| Crystal | Symmetry | System | Method | Result |
|---|---|---|---|---|
| monoclinic Ag$_2$GeS$_3$ | Cc | +1% (010) biaxial strain, out-of-plane dimension fixed | HSE06 | average nearest-neighbor distance 2.320 angstrom; minimum first-shell distance around Ge 2.176 angstrom; first-shell Ge bond distance (max.) 2.348 angstrom |
| orthorhombic SnRhIrMn | Pmmm | in the MnCoIrSn lattice | PBEsol | average nearest-neighbor distance 2.651 angstrom; Rh-site bond length averaged over the 12 nearest neighbours 2.728 angstrom |
| rhombohedral WRb$_3$O$_3$F$_3$ | R3 | shear strain of +4.5% between the [1$\bar{1}$00] and [11$\bar{2}$0] directions | r2SCAN | average nearest-neighbor distance 2.168 angstrom; minimum first-shell distance around F 2.081 angstrom; first-shell F bond distance (max.) 2.100 angstrom |
| cubic AgSr | Pm$\bar{3}$m | in the SrMg lattice | r2SCAN | average nearest-neighbor distance 3.635 angstrom; Ag-site bond length averaged over the 8 nearest neighbours 3.635 angstrom |